Calculated properties

* hexagonal La2O3, Al–Y complex (Al_La–Y_La), charge +1, spin 1/2, about C1 symmetry, nucleus: La with 7 O at 2.33 to 3.17 Å, 3.17 Å from the atom with the most spin: DD-PBE0 on HSE06 geometries (remark: a lower, rearranged state exists; the isotropic part lacks core polarization) isotropic ¹³⁹La hyperfine coupling a -8.55 MHz, axial ¹³⁹La hyperfine coupling b (A∥ = a + 2b) 2.02 MHz